crystal, symmetry, system, method, remark, "algebraically smallest eigenvalue of Pij, the elastic dipole tensor, in the 0 charge state (positive if the crystal expands) [eV]", median of the three elastic dipole tensor eigenvalues for the defect with charge 0 (positive when the crystal tends to expand) [eV], maximum eigenvalue of the elastic dipole tensor Pij for q = 0 (positive = expansive) [eV]
InGaZnO₄, P2/m, "(Hf_{In} + Li_{Zn}) complex, with its cations ordered, in its lowest form at each charge", DD-r²SCAN, not checked against measurements, -6.0, -4.5, -1.8